First-principles data

We ran r2SCAN+rVV10 on the reaction O-H* + HfCp2Me2 → O-Hf(C5H5)2Me* + CH4 (HfCp2Me2 = bis(cyclopentadienyl)dimethylhafnium) on methylated amorphous SiO2 (a model of SiOCH), with 2.8 Si-CH3 and 1.4 OH per nm² (1.45 nm² cell) (remark: one patch of a glass that a learned potential made; the slab may have a lower form) and found that its Bader net atomic charge of the reacting O at the saddle point is -1.52 e, its Bader net atomic charge of the reacting H at the saddle point is 0.55 e, its Bader net atomic charge of the reacting Hf at the saddle point is 2.21 e and its Bader net atomic charge of the reacting C at the saddle point is -0.51 e.

We ran transition-state theory on HSE06-D3(BJ)//r2SCAN+rVV10 on tricarbonyl(trimethylenemethane)ruthenium adsorbed on a full inhibitor layer of acetic acid (bound by AcOH + OH* → C2H3O2* + H2O; 5.6 per nm²), less one molecule per cell, on Cu2O(100) model of the Cu native oxide, with 5.6 bridging OH sites per nm² (slab cell with a surface area of 1.43 nm²) (remark: not checked against measurements; with estimated vibrations) and found that its activation energy for molecular desorption from the Arrhenius equation at 250 °C is 0.60 eV, its base-10 logarithm of the rate constant for desorption of the intact molecule in s⁻¹ at 150 °C is 10.4, its base-10 logarithm of the rate constant for desorption of the intact molecule in s⁻¹ at 250 °C is 11.8 and its base-10 logarithm of the rate constant for desorption of the intact molecule in s⁻¹ at 350 °C is 12.7.

When a layer of atomic F on the Si-terminated C54-TiSi2(111) surface (axes a < b < c, 4.4 F atoms/nm²) is calculated with rev-vdW-DF2 (remark: this method missed its lab check on pure metals; the clean surface is partly reconstructed; metastable, as a structure with another adatom moved lies lower), the mean adsorption energy per F atom (F taken from gaseous HF minus ½ H2, negative if exothermic) is -1.10 eV.

When SiH(NMe2)3 adsorbed on fluorinated α-Al2O3(0001), with 15.3 bridging F per nm² (molecular adsorption, coverage 0.73 nm⁻²) is calculated with r2SCAN+rVV10, the q_ads (Bader, net) is 0.03 e and the adsorbate-induced shift of the vacuum level is 0.15 eV.

When an O atom (bonded to 2 In and 2 Ga; to 1 In and 2 Ga without the defect; 3.44 Å from the defect) at an O vacancy (charge +2; the missing O was bonded to 2 In and 2 Zn; nearest metals Zn at 2.2 Å, In at 2.4 Å, In at 2.5 Å, Zn at 2.7 Å and Ga at 3.4 Å) in amorphous In-Ga-Zn-O (In:Ga:Zn = 3:1:1) is calculated with r²SCAN (remark: not checked against measurements; a learned potential made the glass; without the cell's charged background, about 0.2 eV higher per unit of positive charge; with the core hole its sign may differ), the O 1s binding energy shift without final-state effects, relative to the O average in the defect-free film is 0.03 eV and the ΔE_B(O 1s, initial state) with respect to the same site in the defect-free cell is 0.21 eV.

We ran r²SCAN on Sn on Nb's site in B-Nb2O5 [C2/c] and found that its Q_Bader(Sn), q = +1 is 2.64 e and its Q_Bader(Sn), q = -1 is 2.65 e.

When interstitial S in scandium trialuminide [No. 221] (1 bar S2 atmosphere, in the absence of compound formation) is calculated with r²SCAN (remark: not checked against measurements), the log10 of the equilibrium concentration of dissolved S in atoms per host atom at 100 °C is -24.4, the log10 of the equilibrium concentration of dissolved S in atoms per host atom at 400 °C is -15.3 and the log10 of the equilibrium concentration of dissolved S in atoms per host atom at 800 °C is -11.1.

When the gas-phase dissociative ionization e⁻ + MgEtCl → MgEt⁺ + Cl + 2 e⁻ is calculated with B2GP-PLYP-D3(BJ)//ωB97X-D3(BJ) (remark: not checked against measurements), the thermochemical threshold E_th(0 K) is 11.21 eV.

We ran PBEsol ΔSCF on HSE06 geometries on an In atom (bonded to 2 O at 2.12 to 2.14 Å and 2 P at 2.54 to 2.57 Å; 0.6 Å into the InP from the interface) in a stack of HfO2 on In-terminated InP(001) (remark: atoms' shifts narrowly missed their lab check; one small model of the interface) and found that its E_B − ⟨E_B⟩ for In 3d (average taken inside the InP) is 0.07 eV, its In 3d XPS shift (initial-state part, referenced to the average peak position inside the InP) is -0.25 eV and its electronic relaxation contribution to the In 3d BE shift from the average over interior indium atoms of the InP is 0.32 eV.

When an O atom (neighbours Zn at 1.92 Å (which has 4 O), Zn at 1.94 Å (4 O), In at 2.01 Å (4 O); 3.12 Å from the defect) at an O vacancy (charge +2; the missing O was bonded to 3 In; nearest metals In at 2.5 Å, In at 2.5 Å, In at 2.5 Å, In at 3.3 Å and Zn at 3.4 Å) in amorphous In-Ga-Zn-O (In:Ga:Zn = 2:1:2) is calculated with r2SCAN with a full core hole (remark: such values missed their lab check; a learned potential made the glass; includes a lasting rearrangement of the glass), the defect-induced shift of the same atom's O K-edge onset is -1.22 eV and the shift in the center of gravity of the O K-edge absorption relative to the same atom without the defect is -0.03 eV.

When the aqueous cleavage of the Si-H bond of Si(OH)F2-H by F⁻ (3 further explicit waters, etchant at 1 mol/L, associative path) is calculated with r2SCAN-D4/SMD//B3LYP-D4 (remark: this method missed its lab check; the change with temperature is unreliable), the log₁₀(k_TST/s⁻¹) per bond (80 °C, [etchant] = 1 M) is 0.9.

When the reaction Al(EtCp)(CH3)* → Al(CH3)* + (EtCp)* on Al/Co-terminated CoAl(110) is calculated with harmonic transition-state theory on rev-vdW-DF2 (remark: this method missed its lab check on barriers), the base-10 logarithm of the forward reaction rate constant in s⁻¹ at 200 °C is 7.7, the base-10 logarithm of the forward reaction rate constant in s⁻¹ at 300 °C is 8.7, the base-10 logarithm of the forward reaction rate constant in s⁻¹ at 400 °C is 9.4 and the lg(k_rev/s⁻¹) at 300 °C, site-normalised, unit coverages is 7.3.

When the loss of one H atom from adsorbed CH2CHO to the Ru(0001) surface, leaving CH2CO* and H* is calculated with harmonic transition-state theory on optB88-vdW//rev-vdW-DF2 (remark: the same calculation in rev-vdW-DF2 missed its lab check on barriers), the base-10 logarithm of the forward reaction rate constant in s⁻¹ at 200 °C is 11.7, the base-10 logarithm of the forward reaction rate constant in s⁻¹ at 300 °C is 12.0, the base-10 logarithm of the forward reaction rate constant in s⁻¹ at 400 °C is 12.2 and the lg(k_rev/s⁻¹) at 300 °C, site-normalised, unit coverages is 8.6.

We ran r2SCAN+rVV10 on an isolated slab with 12 metal-atom layers built from bulk P42/nmc ZrO2 in the (110) orientation (orientation given in the axes of a 3.6 × 3.6 × 5.2 Å cell, both faces clean) (remark: this method missed its lab check; it may have no barrier to the lower form; only metastable) and found that its interlayer relaxation between cation layers 1 and 2 relative to the bulk (numbered from the surface, averaged over both faces) is 5.0 %, its interlayer relaxation between cation layers 2 and 3 relative to the bulk (numbered from the surface, averaged over both faces) is 1.8 %, its interlayer relaxation between cation layers 3 and 4 relative to the bulk (numbered from the surface, averaged over both faces) is 0.9 %, its interlayer relaxation between cation layers 4 and 5 relative to the bulk (numbered from the surface, averaged over both faces) is 0.5 %, its interlayer relaxation between cation layers 5 and 6 relative to the bulk (numbered from the surface, averaged over both faces) is 0.2 % and its interlayer relaxation between cation layers 6 and 7 relative to the bulk (numbered from the surface, averaged over both faces) is 0.1 %.

When polar orthorhombic (Pca21) HfO2 with Gd on 12.5% of the cation sites and compensating vacancies on 3.12% of the O sites ((111) film at +2% biaxial strain, one quasi-random Hf28Gd4O62 cell, single domain, axis 1 the long one and 3 along the polarization as counted from fluorite) is calculated with r²SCAN (remark: not checked against measurements; the polar phase is strongly distorted; functionals disagree widely), the piezoelectric strain coefficient d33,f of a clamped thin film, normal to the film plane is 10.18 pm/V.

We ran r2SCAN on r2SCAN+rVV10 geometries on reacted trimethyl(pyrrolidino)silane (turned into C7H18NSi (with H from the slab, with no bond to the surface)) on (111) face of TiN with a full O adlayer, one-third H-capped, occupying the positions of the missing next N layer (at a coverage of 1.08/nm²) (remark: an idealized termination; other products may be lower) and found that its adsorbate-modified work function is 1.97 eV.